First-principles data

Calculations on CaMo3S4 [P-1] with DFT-r2SCAN yield a formation energy of -1.15 eV per atom.
Calculations on trigonal SnS2 [P-3c1] with DFT-HSE06 yield a calculated E_g^dir of 2.42 eV and a calculated band gap in the presence of spin-orbit coupling of 2.36 eV. In experiments on SnS2 (CdI2 type, P-3m1), the smallest direct gap is 2.88 eV (single crystal, forbidden direct transitions, optical absorption). In experiments on SnS2 (P-3m1), the band gap is 2.1 eV (n-type).
With HSEsol, we obtain for In3SbS6 [P21/m] a calculated E_g^dir of 2.28 eV, a calculated band gap in the presence of spin-orbit coupling of 2.22 eV, a crystallographic density D_x of 4.77 g/cm³ and an energy relative to competing phases of 33 meV per atom.
Calculations on a (131) slab of monoclinic MgCd2O3 [C2/m] with the study of adsorption in HSE06+D4 (starting from r2SCAN's structures) (remark: at this coverage) yield a H adsorption energy (HSE06+D4) of -0.22 eV.
Calculations on triclinic La7Ni8ScO16(O2)8 [P1] with r2SCAN+U (remark: the magnetic order is undecided) yield a maximum local moment m_max of 0.98 μB and a FM stabilisation energy against the most favourable competing order of -4 meV per magnetic atom.
With r2SCANh, we obtain for triclinic In3Ga27Rh2O48 [P1] an average volume per atom of 10.7 Å3/atom.
With r2SCAN+rVV10, we obtain for monoclinic Ba4Bi5As2 [P2/m] a magnetic moment per atom of 0.00 μ_B/atom.
With DFT-r2SCAN, we obtain for a (100) slab of tetragonal Mg3Pt17Ga4 [P422] a surface energy per unit area of 1.94 J m⁻².
Calculations on orthorhombic RhNbO4 [Cmmm] with DFT-HSE06 yield a calculated VBM–CBM gap of 0.77 eV.
With r2SCAN+rVV10, we obtain for the (01-12) surface of Bi4TeSe4S [R-3m] (remark: perhaps lowered by a distortion) a surface energy per unit area of 0.46 J m⁻².
Calculations on Ac2GaAlO6 [Fm-3m] with DFT-r2SCAN yield a Wulff-averaged surface energy of 1.46 J m⁻², a Wulff area fraction of the main facet family of 49 %, a flatness of the Wulff polyhedron of 1, an elongation of the equilibrium crystal shape of 1, a sphericity of the equilibrium crystal shape of 0.98 and a formation energy at a particle size of 5 nm of -3.149 eV per atom.
With DFT-r2SCAN, we obtain for orthorhombic Cs2Cu2TeS [Pmmn] an average volume per atom of 35.9 Å3/atom.